DFT results

MgZnGe2O6 in R3 | GW (G₀W₀@PBEsol) | theoretical smallest direct gap: 5.552 eV
LaAgO$_2$ in R$\bar{3}$m | B3LYP | theoretical band gap: 4.69 eV
ordered In$_{0.25}$Al$_{0.75}$N in Cm, -1% uniaxial strain along [001] | PBE+D3(BJ) | theoretical smallest direct gap: 2.316 eV
ordered Ge$_{0.5}$Si$_{0.5}$O$_2$ in Cmmm | PBEsol (remark: without LO-TO splitting) | highest zone-center phonon frequency: 872 cm⁻¹
ZrWO$_5$ in I4mm | LDA (remark: doubtful) | hole mass (harmonic mean over directions): 1.538 m_e
Au$_3$Cu$_3$Sn$_2$ in Pmm2 | PBEsol | volume: 16.6 Å³ per atom
Li$_3$AgMn$_2$O$_6$ in C2/m | PBE+U | lattice constant a: 5.080 Å | lattice constant b: 9.018 Å | lattice constant c: 5.446 Å | β of the conventional cell: 109.8 °
Li$_2$CS$_3$ in C2/m | r²SCAN (remark: doubtful: it includes the strain energy of another functional's geometry) | formation energy: -0.51 eV per atom
CsLiAu$_2$Cl$_6$ in I$\bar{4}$m2 | SevenNet-0 (machine-learned potential) | volume: 30.6 Å³ per atom
In$_3$P$_2$As in Cm | r²SCAN | mean distance from the In site to its 4 nearest neighbours: 2.586 Å
Ga3AlP4 in R3m, at 6 GPa | PBE | mean electron effective mass: 0.40 electron masses
In$_2$Al$_2$S$_5$O in C2, -1% uniaxial strain along [100] | r²SCAN | volume: 17.9 Å³ per atom
ZrOS in P$\bar{4}$m2 | r²SCAN | theoretical smallest direct gap: 1.734 eV
PdCuAl$_4$ in P4/mmm | PBE (remark: doubtful) | density of states within about 0.2 eV of the Fermi level: 0.622 states/eV per atom
HfSi$_2$N$_4$ in Imma, on the lattice of GeSi2N4 | PBE0 | theoretical smallest direct gap: 2.477 eV
SrCeO$_3$ in P3m1 | SevenNet-0 (machine-learned potential) | lowest optical phonon at the zone centre (negative if imaginary): 100.8 cm⁻¹
MgCo$_2$O$_4$ in Pmmn | MACE-MPA-0 (machine-learned potential) | shear modulus (Hill average): 67.19 GPa | Young's modulus (Hill average): 176.1 GPa | Poisson's ratio (Hill average): 0.310 | longitudinal speed of sound in a polycrystal: 7.075 km/s | transverse speed of sound in a polycrystal: 3.713 km/s | elastic Debye temperature: 573.2 K
HfGe$_3$O$_8$ in Cmmm | PET-OMAD-S+D3(BJ) (machine-learned potential) | volume: 10.0 Å³ per atom
GeSn$_2$N$_4$ in Pm | PET-OMat-S+D3(BJ) (machine-learned potential) | formation energy: 0.07 eV per atom
MgCu2VO4 in P-6m2, -1% biaxial strain in the (0001) plane | PET-OMAD-S (machine-learned potential) | volume: 11.0 Å³ per atom
ordered SnS$_{0.5}$Se$_{1.5}$ in P3m1, -1.5% biaxial strain in the (0001) plane | PBE+D3(BJ) | energy relative to the unstrained cell: 4.522 meV/atom | mean in-plane stress, positive in tension: -1.963 GPa
PdNiSn$_2$ in Pmn2$_1$, on the lattice of PdNiGe2 | LDA | density of states at the Fermi level: 0.238 states/eV per atom
Se in C2/m | r²SCAN | shortest distance from Se to its first shell of neighbours: 2.617 Å | longest distance from Se to its first shell of neighbours: 3.138 Å
YSc2AlN4 in Cm, +1% biaxial strain in the (001) plane | PBEsol | energy relative to the unstrained cell: 2.871 meV/atom | mean in-plane stress, positive in tension: 3.747 GPa